| Crystal | Space group | System | Method | Remark | Result |
|---|---|---|---|---|---|
| intermetallic Fe₂CoNi₃(100) slab | Cmmm | 6.9 Å film | r²SCAN+rVV10 | - | work function Φ 4.70 eV |
| HfSn₂GeO₈(010) slab | Cmmm | 10.0 Å film | PBEsol | - | electron affinity χ 5.89 eV |
| GaGeS3 | P-31m | - | rev-vdW-DF2 | - | photon energy at which the absorption coefficient reaches 10 μm⁻¹ 2.017 eV; 589 nm reflectivity 37.36 %; refractive index at 589 nm 4.010; optical extinction coefficient at a wavelength of 589 nm 0.713; refractive index at 193 nm 2.383; optical extinction coefficient at a wavelength of 193 nm 1.981 |
| intermetallic PdPt₇Sn | Imm2 | - | PBEsol | - | theoretical electronic band gap 0.00 eV |
| SrCaMg8Ge6 | I4/mmm | - | TPSS | - | average DOS within approximately ±0.4 eV of the Fermi level 0.201 states/eV per atom |
| Ta2NiSi2 | C2/m | (100) surface, 8.3 Å film | r²SCAN+rVV10 | - | work function Φ 4.52 eV |
| potassium lithium oxide (K₅Li₃O₄) | P-43m | - | MACE-MPA-0 (machine-learned potential) | doubtful: the cell and its end members may not have kept one structure | ΔH_mix relative to Li₂O (Fm-3m) and K₂O (Fm-3m) 298.6 meV per atom |
| MnRu2As | P4/mmm | neutral As-on-Ru antisite, 32-atom cell, from the pure elements | PBEsol | - | defect formation energy 1.95 eV |